We ran GGA-PBEsol on a neutral indium-on-phosphorus antisite (next to 2 Al, 1 Ga and 1 In) in InGaAlP$_{3}$ (Cm, No. 8) (under +1.6% of biaxial strain in the (100) plane (on the ordered crystal's own axes), 36-atom cell, from the pure elements) and found that its formation enthalpy is 3.35 eV.
We ran r²SCAN on W$_{6}$Cr$_{7}$ (R$\bar{3}$m, No. 166) and found that its N(E) within ~0.4 eV of E$_{F}$ is 0.972 states/eV per atom.
We ran WC on the TiCrO$_{4}$ (100) surface (Pmn2$_{1}$, No. 31) (4.4 Å film) and found that its E$_{vac}$ − E$_{VBM}$ is 5.06 eV.
When AuAg (P$\bar{6}$m2, No. 187) is calculated with EAM (force field), the volume per atom is 16.8 Å^3/atom.